{"compound": "KS", "space_group": "P-62m, no. 189", "expt.": "formation enthalpy = -432.2 kJ/mol for K2S2 (298 K)", "method": "PBE", "formation energy [eV per atom]": -0.94}
{"compound": "SnSi2", "space_group": "I-4m2", "method": "PBEsol", "formation energy [eV per atom]": 0.14}
{"compound": "SnSi3O8", "space_group": "P2", "method": "PBE+D3", "remark": "doubtful: it includes the strain energy of another functional's geometry", "formation energy [eV per atom]": -2.25}
{"compound": "BiSbSeTe2", "space_group": "C2/m", "system": "sheet, 1 layer", "method": "LDA", "remark": "doubtful: it includes the strain energy of another functional's geometry", "formation energy [eV per atom]": -0.17}
{"compound": "Sr2CaF6", "space_group": "P-3m1, no. 164", "method": "PW91", "remark": "doubtful: it includes the strain energy of another functional's geometry", "formation energy [eV per atom]": -3.91}
{"compound": "ordered ZrSe1.25S0.75", "space_group": "P1, no. 1", "method": "rev-vdW-DF2", "remark": "doubtful: it includes the strain energy of another functional's geometry", "formation energy [eV per atom]": -1.42}
{"compound": "YInSc8Ga2N12", "space_group": "C2/m, no. 12", "method": "PET-MAD-S 1.6 (machine-learned potential)", "formation energy [eV per atom]": -1.62}
{"compound": "wurtzite InN", "expt.": "formation enthalpy = -4.6 kcal/mol, or -0.0997 eV/atom (wurtzite, 298 K)", "method": "PBEsol", "remark": "doubtful: it includes the strain energy of another functional's geometry", "formation energy [eV per atom]": -0.02}
{"compound": "Ga2AlAsSb2", "space_group": "Imm2, no. 44", "method": "PBEsol", "formation energy [eV per atom]": -0.18}
{"compound": "SrTiNi2Sb2", "space_group": "R3m, no. 160", "method": "LDA", "remark": "doubtful: it includes the strain energy of another functional's geometry", "formation energy [eV per atom]": -0.57}
{"compound": "V3Si4As2", "space_group": "C222, no. 21", "method": "LDA", "remark": "doubtful: it includes the strain energy of another functional's geometry", "formation energy [eV per atom]": -0.39}
{"compound": "defect chalcopyrite ZnIn2Se4", "method": "PET-OMat-S+D3(BJ) (machine-learned potential)", "formation energy [eV per atom]": -0.57}
{"compound": "HfSnZr2O8", "system": "two-dimensional crystal", "method": "PBEsol", "formation energy [eV per atom]": -2.85}
{"compound": "Al2In2GaAs2Sb3", "space_group": "Pm, no. 6", "method": "revTPSS", "remark": "doubtful: it includes the strain energy of another functional's geometry", "formation energy [eV per atom]": -0.13}
{"compound": "Ti2CrN3", "space_group": "Immm, no. 71", "method": "PW91", "remark": "doubtful: it includes the strain energy of another functional's geometry", "formation energy [eV per atom]": -1.57}
{"compound": "Sc2Ge2S5", "space_group": "P-3m1, no. 164", "method": "PET-OMAD-S (machine-learned potential)", "remark": "doubtful: it includes the strain energy of another functional's geometry", "formation energy [eV per atom]": -1.16}
{"compound": "In2NAs", "space_group": "R3m, no. 160", "method": "PET-MAD-S 1.6 (machine-learned potential)", "formation energy [eV per atom]": -0.01}
{"compound": "K4ZnP2", "space_group": "R-3m, no. 166", "method": "PBE+D3", "remark": "doubtful: it includes the strain energy of another functional's geometry", "formation energy [eV per atom]": -0.44}
{"compound": "HfTa2Nb2C5", "space_group": "Cm, no. 8", "method": "PBEsol", "formation energy [eV per atom]": -0.74}
{"compound": "ordered In0.5Ga0.5Se", "space_group": "R3m, no. 160", "system": "two-dimensional crystal, 1 ML", "method": "r2SCAN+D4", "remark": "doubtful: it includes the strain energy of another functional's geometry", "formation energy [eV per atom]": -0.60}
{"compound": "Hf3VO8", "space_group": "C2/m, no. 12", "method": "r2SCAN", "remark": "doubtful: it includes the strain energy of another functional's geometry", "formation energy [eV per atom]": -3.42}
{"compound": "GeC3Si12", "space_group": "I-4m2, no. 119", "method": "PBEsol", "formation energy [eV per atom]": 0.26}
{"compound": "ScInGa2N4", "space_group": "P1, no. 1", "method": "RPBE", "remark": "doubtful: it includes the strain energy of another functional's geometry", "formation energy [eV per atom]": -0.42}
{"compound": "InGaSeS", "system": "two-dimensional crystal", "method": "PBEsol+D3", "remark": "doubtful: it includes the strain energy of another functional's geometry", "formation energy [eV per atom]": -0.53}